{"formula": "barium dichloride (BaCl2)", "case": "slab cut parallel to the (110) plane, about 10 Å thick, with lead in place of the outermost barium", "xc": "PBE", "electron affinity [eV]": 3.2}
{"formula": "B20 NiSi", "sg": "P213", "case": "(001) surface, 11.2 Å film", "xc": "r2SCAN+rVV10", "D(E) averaged from about 0.2 eV below to about 0.2 eV above E_F [states/eV per atom]": 0.316}
{"formula": "(110) rock-salt barium monotelluride surface", "case": "slab thickness = 9.8 Å", "xc": "PBEsol", "theoretical band gap [eV]": 1.5}
{"formula": "(11-20) 2H-Si0.5Ge0.5 surface", "case": "3.9 Å film with H-terminated surfaces", "xc": "PBEsol", "theoretical band gap [eV]": 2.9, "expt.": "Si0.5Ge0.5 (alloy, amorphous): optical gap = 1.45 eV (film, hydrogenated a-Si,Ge:H, about 50 at.% Ge, glow discharge, Tauc plot)"}
{"formula": "ordered In0.5Al0.5Sb", "sg": "R3m, rhombohedral", "case": "Ge dopant on a Sb site (next to 3 Al and 1 In), 1 in every 14 substituted", "xc": "PET-OMAD-S (machine-learned potential)", "substitution energy [eV]": 0.7}
{"formula": "RuCoRh", "sg": "P3m1", "xc": "PBEsol", "remark": "doubtful: the cell and its end members may not have kept one structure", "ΔH_mix relative to RuCo2 (P-3m1) and RuRh2 (P-3m1) [meV atom⁻¹]": 20.29}
{"formula": "HfTi3N4", "sg": "P4/mmm", "case": "neutral Hf vacancy, 32-atom cell", "xc": "PBEsol", "average outward displacement of the defect's nearest neighbors [Å]": 0.028, "largest displacement of a host atom [Å]": 0.107}
{"formula": "CdMnCl4", "sg": "C2/m, monoclinic", "case": "2D sheet, number of layers: 2", "xc": "LDA", "maximum spin magnetic moment on a single atom [μ_B]": 4.300}
{"formula": "Fe3Co2Al", "sg": "P4/mmm", "case": "(110) surface, 7.9 Å film", "xc": "PBEsol", "avg. NN distance r_NN [Å]": 2.378, "separation of the film's two opposite outermost atomic planes [Å]": 6.255, "closest atom–atom distance [Å]": 2.330}
{"formula": "TiAsI", "sg": "P3m1, trigonal", "case": "2D sheet, 1-layer", "xc": "HSEsol", "remark": "doubtful", "valence band maximum below the vacuum level [eV]": 6.1}
{"formula": "orthorhombic tridymite (SiO2)", "sg": "C2221", "case": "(110) surface, 13.1 Å film", "xc": "PBEsol", "avg. NN distance r_NN [Å]": 1.589, "separation of the film's two opposite outermost atomic planes [Å]": 11.52, "closest atom–atom distance [Å]": 1.533}
{"formula": "Si4GeC3", "sg": "P-43m, cubic", "case": "neutral Ge on the Si site, 32-atom cell, μ_i = μ_i(pure element)", "xc": "SCAN", "remark": "doubtful: it includes the strain energy of another functional's geometry", "energy of formation [eV]": 0.8}